Computed values

1. cubic Mg$_{2}$Si (magnesium silicide) in Fm$\bar{3}$m, cubic, -1.6% uniaxial strain along [111]: PET-MAD-S 1.6 (machine-learned potential) E$_{strain}$ 1.934 meV per atom, tension-positive uniaxial stress -1.883 GPa
2. ScAlN2 in P-4m2, -0.8% biaxial strain in the (001) plane: r²SCAN+rVV10 E$_{strain}$ 0.985 meV per atom, average of the two in-plane principal stresses (tension taken as positive) -1.598 GPa
3. LiC in Immm, +1.6% biaxial strain in the (001) plane, other dimensions held: PET-OMAD-S+D3(BJ) (machine-learned potential) E$_{strain}$ 2.320 meV per atom, average of the two in-plane principal stresses (tension taken as positive) 2.114 GPa
4. trigonal AlBNP in P3m1, trigonal, +2.4% biaxial strain in the (0001) plane, other dimensions held: DFT (PBEsol) E$_{strain}$ 17.37 meV per atom, average of the two in-plane principal stresses (tension taken as positive) 9.765 GPa